With r2SCAN meta-GGA, we obtain for an O atom (bonded to 2 In and 2 Zn; 2.89 Å from the defect) at an O vacancy (charge +2; the missing O was bonded to 2 In and 2 Zn; nearest metals In at 2.4 Å, In at 2.7 Å, Zn at 2.7 Å, Zn at 2.7 Å and Zn at 2.7 Å) in amorphous In-Zn mixed oxide with a molar In-to-Zn ratio of 1:1 (remark: not checked against measurements; a learned potential made the glass; without the cell's charged background, about 0.2 eV higher per unit of positive charge; with the core hole its sign may differ) a ΔEB(O 1s, initial state) with respect to the pristine-film O average of 0.30 eV and a change in the atom's initial-state O 1s binding energy on introducing the defect of -0.01 eV.
With rev-vdW-DF2, we obtain for the reaction Zr(C2H5)I3* → ZrI3* + C2H5* on Al-terminated D0₂₃-ZrAl3(110) (remark: this method missed its lab check) an energy barrier for the surface reaction from the adsorbed initial state of 0.62 eV.